crystal; space group; case; functional; remark; result
oxygen vacancy in 1:1:1 amorphous In-Ga-Mg oxide (In:Ga:Mg cation ratio); -; -; HISS; "a learned potential made the glass; leaves out levels buried in the valence band"; σ of the occupied KS defect level over sites, charge 0 0.51 eV
CHCCHCHCHC* → CHCHCHC* + CHC* step on the Ni/Si-terminated NiSi(010) slab (bulk axes ordered b < a < c); -; -; rev-vdW-DF2; "not checked against measurements; the surface itself rearranges"; reaction energy relative to isolated adsorbed species, without coadsorbate interactions 0.63 eV
tetragonal TiSrO3; No. 140; Mn substituting for Ti, spin-polarized, total moment 3 μB at charge state 0 and 4 μB at charge state -1; r²SCAN; "depends on the cell's size; may include a distortion of the host itself"; "offset ΔQ of the potential energy curve minima for charge states 0 and -1 3.47 amu^½ Å; largest atom displacement on changing charge state, 0/-1 0.20 Å"
slab model of the orthorhombic Pca21 ZrO2 (101) surface (free-standing, 8 cation layers); -; peroxide-type oxygen adsorption on both sides, 3 O per side per 37 Å² cell, polar c-axis; one-shot HSE06 on r²SCAN+rVV10 orbitals and geometries; "not checked against measurements; includes the effect of the field from its faces' net charge; the bare film is only metastable"; reaction energy per O added to the bare film as a peroxide from O2 (negative if favourable) 0.394 eV
YAG (Al5Y3O12); -; Ba substituting for Al, substitutional on Wyckoff letter d (multiplicity 24), surrounded by 4 oxygen atoms averaging 1.77 Å away; HSE; "a charge may not be stable; the host's gap may be too narrow; not checked against measurements"; "charge-state transition level (-/+) referenced to the VBM 2.01 eV; charge-state transition level (-/+) under the CBM 4.28 eV"
the gas-phase ligand exchange InHCl2 + SiH4 → InH2Cl + SiH3Cl; -; -; ωB97M-V//ωB97X-D3(BJ); not checked against measurements; ΔH‡(298 K) relative to separated reactants on the singlet surface 77.2 kJ mol⁻¹
O interstitial near the HfO2/GaN(0001) interface; -; 3.3 Å into the GaN from interface 1, the Ga face, (0001), of GaN against HfO2, bonded to 4 Ga at charge +2, bonded to 2 Ga + 1 N at charge 0, Fermi level at the VBM of GaN, against O2 molecules; r²SCAN; "one site in one model; not checked against measurements"; E^f (q = 0) 1.61 eV
amorphous Ga-Zn mixed oxide with a molar Ga-to-Zn ratio of 1:1; -; "H atom (of a hydroxyl; nearest O at 1.011 and 1.61 Å; its O has Ga at 1.89 Å (which has 4 O), Zn at 2.01 Å (4 O), Zn at 2.25 Å (4 O)) at interstitial H (charge +1; as a hydroxyl; nearest metals Ga at 2.3 Å, Zn at 2.4 Å, Zn at 2.5 Å, Ga at 2.7 Å and Ga at 2.8 Å)"; HSE06 on r²SCAN geometries; "such values missed their lab check, which had only other elements; a learned potential made the glass"; "²H quadrupole coupling constant C_Q 0.168 MHz; quadrupolar asymmetry 0.09"
zinc-blende InP; F-43m; N on P's site next to S on P's site, charge +1, Cs symmetry, local vibrational mode: the 2nd highest of 3; r²SCAN; -; Δω_harm (¹⁴N → ¹⁵N at the defect N) -13.8 cm⁻¹
HfN; Fm-3m; In on Hf's site, rich limits set by the pure elements or spontaneous vacancies, ignoring other compounds; optB86b-vdW on r²SCAN geometries; not checked against measurements; "solution energy of In under Hf-rich conditions, relative to bulk In 5.00 eV; solution energy of In under N-rich conditions, relative to bulk In 3.34 eV"
freestanding (001)-oriented film of GeO2 in the α-PbO2 structure (Pbcn, 6 cation layers thick); -; indexed using lattice parameters 4.3, 5.3 and 4.8 Å, 2×1 simulation cell, 2 HF per 46 Å² added to each of the two surfaces; r²SCAN+rVV10; not checked against measurements; "⟨d_M–OH⟩ for surface μ_2-OH 1.93 Å; average net charge from Bader analysis of surface OH attached to 2 metal centers -0.58 e"
product complex of the gas-phase protolysis Cu(iPr-amd) + CH3CH(CH3)OH → Cu(CH3CH(CH3)O) + HiPr-amd; -; "singlet; HiPr-amd: N,N'-diisopropylacetamidine, iPr-amd: N,N'-diisopropylacetamidinate"; ωB97X-D3(BJ); -; "Cu-N bond length (bond that breaks during the reaction) 1.91 Å; Cu-N Mayer bond order (bond broken by the reaction) 0.60; H-O bond length (bond that breaks during the reaction) 5.55 Å; H-O Mayer bond order (bond broken by the reaction) 0.00; r(Cu–O) for the bond made in the reaction 1.81 Å; Cu–O Mayer BO (bond made in the reaction) 0.84"